Computed values

- ordered PbHf0.5Ti0.5O3 in P4mm, +1.6% biaxial strain parallel to (001), zero out-of-plane strain: GGA-PBE directionally averaged hole effective mass (harmonic mean) 0.606 m_e, energy relative to the unstrained structure 6.127 meV atom⁻¹, average in-plane stress (tensile positive) 4.651 GPa
- CdCl2 in R-3m, +0.75% (0001) biaxial strain: LDA lowest optical-branch frequency at the BZ center (negative for an imaginary mode) 137.1 1/cm
- WS2, sheet, biaxial in-plane strain ε = +1%: GGA-PBEsol average distance from each atom to its closest neighbor 2.406 angstrom, separation of the outermost nuclei along the surface normal 3.114 angstrom, min. W–1NN distance 2.406 angstrom, distance from W to its farthest first-shell neighbor 2.406 angstrom
- Ru in Im-3m: CHGNet 0.3.0 (machine-learned potential) (remark: doubtful: the cell is unstable against strain in DFT) elastic stiffness constant C11 216.4 GPa, elastic stiffness constant C12 242.9 GPa, elastic stiffness constant C44 -16.31 GPa
- ordered Na0.5Li0.5NbO3 in R3, +2.4% (0001) biaxial strain: rev-vdW-DF2 (remark: doubtful: the k-points may have missed a band edge, or a crossing of bands) electron effective mass m* 1.17 m_e
- PbZn5S2Se4 in Cm: MACE-MPA-0 (machine-learned potential) (remark: without LO-TO splitting) top zone-centre optical mode 279 1/cm
- Pb2Si3C5 in C2: LAK (remark: doubtful: it includes the strain energy of another functional's geometry) formation enthalpy 0.50 eV/atom
- MgLa2GeO6 in P4/mmm: GGA-PBEsol electron effective mass m* 0.51 m_e